Simulation summary

MACE-MPA-0 (machine-learned potential) run on PtNiMo2Ti8 (I4/mmm, #139) finished: maximum zone-centre vibrational frequency of the computational cell = 263.3 1/cm